{"compound": "Ag2GeTe3", "space_group": "Imm2", "expt.": "Ag2GeTe3 (phase not stated): band gap 0.25 eV (electrical)", "method": "LDA", "calculated VBM–CBM gap [eV]": 0.0}
{"compound": "TiRh₅", "space_group": "#65", "system": "(100)-oriented surface, 3.8 Å thick film", "method": "HSE", "calculated VBM–CBM gap [eV]": 0.0}
{"compound": "CoPtZn₂", "space_group": "#225", "system": "(110)-oriented surface, 8.3 Å thick film", "method": "HSE", "calculated VBM–CBM gap [eV]": 0.0}
{"compound": "orthorhombic nickel monogermanide", "system": "(010)-oriented surface, 5.1 Å thick film", "method": "vdW-DF-cx", "calculated VBM–CBM gap [eV]": 0.0}